Calculated properties

crystal, space group, case, functional, remark, result
wurtzite-derived Zn₂PN₃, -, "Ge replacing P, 1 in 6", GGA-PBEsol, doubtful, net spin moment of the cell 0.205 μB; largest spin moment on one atom 0.022 μB
Ga₅InBAs₇, "R3m, no. 160", "Cd replacing In, 1 in 4", HSE06, doubtful, net spin moment of the cell 0.000 μB; largest spin moment on one atom 0.000 μB
chalcopyrite magnesium silicon phosphide, -, "Re replacing Mg, 25% Re", GGA-PBEsol, doubtful, net spin moment of the cell 0.238 μB; largest spin moment on one atom 0.077 μB
Fr2ZnTe2, C2/c, "neutral H interstitial, 30-atom cell", PBEsol+SOC, -, "net spin moment of the cell 0.965 μB; largest orbital moment on one atom, in size 0.007 μB"
Pb₂InLiO₆, "R3, no. 146", "Hg replacing In, 1 in 4", SCAN+rVV10, -, net spin moment of the cell 1.003 μB; largest spin moment on one atom 0.150 μB
AgRbSe₃, "C2/c, no. 15", "Sb replacing Se (4-fold site), 1 in 18", optB88-vdW, -, net spin moment of the cell 1 μB; largest spin moment on one atom 0.242 μB
MgY2HfO6, R3, "neutral Y vacancy (site 2 of 2), 40-atom cell", GGA-PBEsol, -, net spin moment of the cell 3 μB; largest spin moment on one atom 0.481 μB
Ca2MgRuO6, C2/m, "neutral Ru vacancy, 40-atom cell", HSE06, -, net spin moment of the cell 0.000 μB; largest spin moment on one atom 0.967 μB